First-principles data

r2SCAN ΔSCF on r2SCAN+rVV10 geometries run on hydroxylated monoclinic ZrO2(-111), with 4.5 bridging OH per nm², surface Zr atom (bonded to 6 O, and to Br of the adsorbate; 1.5 Å below the adsorbate-free surface's top heavy atom; one of 2 alike) beside intact adsorbed HfBr4, coverage 0.75 per nm² (remark: its lab check passed, but had no case like this; a bond of the surface opens; less sure for a transition metal in a compound) finished: core-level Zr 3d5/2 binding-energy shift (relative to the substrate's own line) = 0.11 eV, initial-state part of the Zr 3d5/2 shift (relative to the substrate's own line) = 0.12 eV, final-state (screening) part of the Zr 3d5/2 shift (relative to the substrate's own line) = -0.01 eV